{"formula": "HfZrSi2Se2", "sg": "P4/nmm", "xc": "DFT-r2SCAN", "total magnetic moment per atom [μB per atom]": 0.00}
{"formula": "C4O2N4S2", "sg": "C2/m", "xc": "PBE+D3", "total magnetic moment per atom [μB per atom]": 0.00}
{"formula": "intermetallic TiMnFe", "sg": "Cmcm", "case": "ISPIN = 1", "xc": "DFT-r2SCAN", "shear modulus μ [GPa]": 75, "Young's modulus [GPa]": 204}
{"formula": "mercuric fluoride (HgF2)", "sg": "Pnma", "xc": "r2SCAN+rVV10", "total magnetic moment per atom [μB per atom]": 0.00}
{"formula": "potassium titanium fluoride KTiF3", "sg": "Pnma", "xc": "r2SCAN+U", "density [g cm⁻³]": 3.23, "decomposition energy ΔE_d (compound minus competing phases) [meV atom⁻¹]": 36}
{"formula": "Rb2O7Cl", "sg": "Amm2", "xc": "DFT-r2SCAN", "average volume per atom [Å³/atom]": 17.2}
{"formula": "CaF2·6H2O", "sg": "R-3", "xc": "G0W0 from r2SCAN", "theoretical smallest vertical QP gap minus fundamental QP gap (G₀W₀ without e–h interaction) [eV]": 0.03}
{"formula": "lithium magnesium aluminum fluoride LiMgAlF6", "sg": "P312", "xc": "DFT-r2SCAN", "ε_∞ (r2SCAN)": 1.98}
{"formula": "sodium lithium aluminum sulfide NaLiAl2S4", "sg": "Pc", "xc": "DFT-HSE06", "theoretical lowest direct bandgap [eV]": 5.12}
{"formula": "Gd2NHCl2", "sg": "P-4m2", "xc": "DFT-PBE", "density [g cm⁻³]": 5.53, "decomposition energy ΔE_d (compound minus competing phases) [meV atom⁻¹]": -1, "atomization energy per atom [eV atom⁻¹]": 4.70}
{"formula": "FeCuLaSrO5", "sg": "P2/m", "xc": "r2SCAN+U", "average volume per atom [Å³/atom]": 12.7}
{"formula": "bismuth cobalt manganese oxide Bi4Co3MnO12", "sg": "P4mm", "xc": "DFT-r2SCAN", "E_f [eV atom⁻¹]": -1.34}
{"formula": "barium hafnium tin oxide Ba2HfSnO6", "sg": "P4/mmm", "xc": "G0W0 from r2SCAN, before the exciton", "theoretical fundamental gap from G0W0 without electron–hole interaction [eV]": 5.62}
{"formula": "lithium niobium oxide Li7NbO6", "sg": "R3", "xc": "DFT-r2SCAN", "total magnetic moment per atom [μB per atom]": 0.00}
{"formula": "LaZrSn", "sg": "I4/mmm", "xc": "DFT-r2SCAN", "maximum magnetic moment on an individual atom [μ_B]": 0.71, "magnetization [T]": 0.24, "magnitude of the spin polarisation of the Fermi-level density of states [%]": 23, "magnetic energy difference ΔE = E_other − E_FM (lowest-energy other order) [meV per magnetic atom]": 64}
{"formula": "LaZn3N3", "sg": "P63/mmc", "xc": "DFT-HSE06", "theoretical energy gap [eV]": 1.90}
{"formula": "nickel oxide Ni4O5", "sg": "C2/m", "xc": "DFT-r2SCAN", "average volume per atom [Å³/atom]": 9.6}
{"formula": "α-arsenic triselenide", "xc": "DFT-r2SCAN", "density [g cm⁻³]": 4.55, "decomposition energy ΔE_d (compound minus competing phases) [meV atom⁻¹]": -27, "atomization energy per atom [eV atom⁻¹]": 2.81, "measured": "density 4.85 g/cm³ (monoclinic, single crystal, 293 K); As2Se3 (phase not stated): cohesive energy 2.93 eV per atom (heats of formation)"}
{"formula": "NiMnF4", "sg": "Pmc21", "xc": "r2SCAN+U", "maximum magnetic moment on an individual atom [μ_B]": 4.24, "magnetization [T]": 0.46, "magnetic energy difference ΔE = E_other − E_FM (lowest-energy other order) [meV per magnetic atom]": -14.4}
{"formula": "ThNi", "sg": "Pnma", "xc": "DFT-r2SCAN", "average volume per atom [Å³/atom]": 21.3}
{"formula": "intermetallic EuNi4Cu", "sg": "Cmmm", "xc": "r2SCAN+U", "ΔE(2+ → 3+) [eV per ion]": -0.24, "volume reduction of the trivalent state relative to the divalent state [%]": 3.2}
{"formula": "dysprosium cobalt chromium oxide Dy2CoCrO6", "sg": "P2_1/c", "xc": "BEEF-vdW", "remark": "4f moments left out", "maximum magnetic moment on an individual atom [μ_B]": 2.29, "magnetization [T]": 0.00, "magnetic energy difference ΔE = E_other − E_FM (lowest-energy other order) [meV per magnetic atom]": -15}
{"formula": "α-zirconium nitride chloride", "xc": "HSE06+D3", "E_f [eV atom⁻¹]": -2.00}
{"formula": "erbium molybdenum boride Er3Mo2B10", "sg": "P2/m", "xc": "DFT-PBE", "density [g cm⁻³]": 8.23, "decomposition energy ΔE_d (compound minus competing phases) [meV atom⁻¹]": 65, "electronic DOS g(E_F) [per eV per atom]": 0.26}
{"formula": "lithium copper sulfide LiCuS", "sg": "C2/c", "xc": "DFT-HSE06", "theoretical lowest direct bandgap [eV]": 2.64, "density [g cm⁻³]": 3.62, "decomposition energy ΔE_d (compound minus competing phases) [meV atom⁻¹]": 7}
{"formula": "Mn2Mg2AsBr5", "sg": "P-3m1", "xc": "r2SCAN+U+rVV10", "remark": "the magnetic order is undecided", "maximum magnetic moment on an individual atom [μ_B]": 4.59, "magnetization [T]": 0.00}
{"formula": "silver copper chloride AgCuCl4", "sg": "P2/c", "xc": "r2SCAN+D4", "average volume per atom [Å³/atom]": 22.9}
{"formula": "ScLi4SbO6", "sg": "C2", "xc": "DFT-r2SCAN", "total magnetic moment per atom [μB per atom]": 0.00}
{"formula": "V3HC2O2", "sg": "R-3m", "xc": "DFT-PBE", "theoretical energy gap [eV]": 0.00}
{"formula": "Sr2PH", "sg": "R-3m", "xc": "DFT-r2SCAN", "density [g cm⁻³]": 3.23, "decomposition energy ΔE_d (compound minus competing phases) [meV atom⁻¹]": 105, "atomization energy per atom [eV atom⁻¹]": 3.29}
{"formula": "Na2HgIn3", "sg": "P3m1", "xc": "DFT-r2SCAN", "total magnetic moment per atom [μB per atom]": 0.00}
{"formula": "intermetallic Gd2CdPb2", "sg": "P4/mbm", "xc": "DFT-r2SCAN", "theoretical energy gap [eV]": 0.00}